amorphous Ta2O5 with 4.7 OH per nm², Si atom (in C3H9Si; bonded to 3 C, and to O of the surface) of reacted SiMe3Cl (split into C3H9Si (on O) and Cl (with no bond to the surface)), coverage 0.79 per nm²
functional: r2SCAN+rVV10
remark: one small patch, and a learned potential made the glass; the surface is metastable, as it has a lower form; other products may be lower
shortest Si–C bond: 1.85 Å
Si-C bond length (max): 1.86 Å
silicon–oxygen bond distance to the surface: 1.70 Å
z − z(top heavy atom of the adsorbate-free surface): -0.6 Å